First-principles data

Calculations on Fe₅Co₃Ni₂ in #123 with PBE yield a density of states within about 0.2 eV of the Fermi energy of 1.043 states/eV per atom, a spin polarisation near the Fermi level of -70.94 % and a largest local magnetic moment (spin contribution) of 2.680 μ_B.
Calculations on Ta₂Nb₂C₂TeS in #25 (+1% strain applied along the [010] axis) with SCAN yield a density of states within about 0.2 eV of the Fermi energy of 0.307 states/eV per atom.
With r²SCAN, we obtain for LuCoGa₅ in #123 (uniaxial [001] strain of -3%, laterally clamped) a density of states within about 0.2 eV of the Fermi energy of 0.254 states/eV per atom, an E_strain of 9.367 meV/atom and a uniaxial tensile stress (negative in compression) of -6.359 GPa.
With r²SCAN, we obtain for HAuO₂ in #31 (under 10 GPa pressure) a density of states within about 0.2 eV of the Fermi energy of 0.356 states/eV per atom.
Calculations on TaVWC₂ in #160 with SCAN yield a density of states within about 0.2 eV of the Fermi energy of 0.577 states/eV per atom.
Calculations on Fe₂CoNi in #123 (ε_biax = +1% in the (100) plane, all other strains zero) with TPSS yield a density of states within about 0.2 eV of the Fermi energy of 1.153 states/eV per atom, an average Fermi velocity of 2.452 10⁵ m/s, a spin polarisation near the Fermi level of -74.65 % and a largest local magnetic moment (spin contribution) of 2.744 μ_B.
Calculations on TiSe in Pnma (+0.8% uniaxial strain along [100]) with PBEsol yield a density of states within about 0.2 eV of the Fermi energy of 0.530 states/eV per atom, an E_strain of 0.257 meV/atom and a uniaxial tensile stress (negative in compression) of 0.744 GPa.
With r²SCAN, we obtain for PtNiSi in #216 a density of states within about 0.2 eV of the Fermi energy of 0.603 states/eV per atom and an average Fermi velocity of 6.821 10⁵ m/s.
With PBE, we obtain for orthorhombic WP₂ (-2.4% strain applied along the [100] axis) a density of states within about 0.2 eV of the Fermi energy of 0.164 states/eV per atom.
Calculations on LiAlNb₂O₆ in #25 (under 8 GPa pressure) with r²SCAN yield a density of states within about 0.2 eV of the Fermi energy of 0.308 states/eV per atom.
With PBEsol, we obtain for Sc₂AuGaGe₂ in #25 a density of states within about 0.2 eV of the Fermi energy of 0.456 states/eV per atom.
With PBE+D3(BJ), we obtain for 1T-PtSe₂ in #164 a density of states within about 0.2 eV of the Fermi energy of 0.243 states/eV per atom and an average Fermi velocity of 4.751 10⁵ m/s.
Calculations on Ti₃S₂Se₄ in #164 with rev-vdW-DF2 yield a density of states within about 0.2 eV of the Fermi energy of 0.290 states/eV per atom.
Calculations on Nb₂VN₃ in #71 with WC yield a density of states within about 0.2 eV of the Fermi energy of 0.591 states/eV per atom, a spin polarisation near the Fermi level of 18.24 % and a largest local magnetic moment (spin contribution) of 0.844 μ_B.
With RPBE, we obtain for zinc-blende SnGe a density of states within about 0.2 eV of the Fermi energy of 0.062 states/eV per atom.
With WC, we obtain for VW₂CN₂ in #156 a density of states within about 0.2 eV of the Fermi energy of 0.341 states/eV per atom.
Calculations on SnHgSeTe in #25 (-1% strain applied along the [001] axis) with SCAN yield a density of states within about 0.2 eV of the Fermi energy of 0.208 states/eV per atom and an average Fermi velocity of 7.254 10⁵ m/s.
Calculations on Ti in #229 with PBEsol yield a density of states within about 0.2 eV of the Fermi energy of 2.144 states/eV per atom, an average Fermi velocity of 3.125 10⁵ m/s and an E − E_hcp of 104.2 meV/atom.
With AM05, we obtain for cubic perovskite BaRuO₃ in #221 a density of states within about 0.2 eV of the Fermi energy of 0.765 states/eV per atom, a spin polarisation near the Fermi level of 4.95 % and a largest local magnetic moment (spin contribution) of 0.724 μ_B.
With r²SCAN, we obtain for MnFe₂Co in #10 ((001) biaxial strain, ε = +1%) a density of states within about 0.2 eV of the Fermi energy of 0.543 states/eV per atom, an average Fermi velocity of 3.767 10⁵ m/s, a spin polarisation near the Fermi level of -40.83 % and a largest local magnetic moment (spin contribution) of 3.245 μ_B.
Calculations on Ti3Cu2Al2 in I4mm with PBEsol yield a density of states within about 0.2 eV of the Fermi energy of 0.705 states/eV per atom.
With PBE, we obtain for PtIrSi2 in Pmn21 (+2% biaxial strain in the (001) plane, other dimensions held) a density of states within about 0.2 eV of the Fermi energy of 0.151 states/eV per atom, an E_strain of 16.32 meV/atom and an avg. in-plane stress (+ = tension) of 8.239 GPa.
With LDA, we obtain for Heusler Co2MnGa in Fm-3m a density of states within about 0.2 eV of the Fermi energy of 0.591 states/eV per atom, an average Fermi velocity of 1.980 10⁵ m/s, a spin polarisation near the Fermi level of 63.33 % and a largest local magnetic moment (spin contribution) of 2.926 μ_B. Experimentally, it has an ordered moment of 3 μB (L21, for Mn).
With PW91, we obtain for SrCaCu2O4 in P4/mmm (-0.5% biaxial strain in the (001) plane) a density of states within about 0.2 eV of the Fermi energy of 0.175 states/eV per atom.